At the r²SCAN+rVV10 level, AgNa2PaSe4 in P2/m shows a field gradient Vzz (Ag) of 1.92 ×10²¹ V/m² and a field gradient's asymmetry (Ag) of 0.48.
At the r2SCAN meta-GGA level, Sc2Pt5Ga in Pbam shows a volume of 15.8 Å³/atom.